Task: estimate the GGA-PBEsol result for trigonal AlInBP3 (space group P3m1) (remark: doubtful: the gap is so narrow that the bands may be crossed or inverted).
Answer: computed smallest direct gap 0.171 eV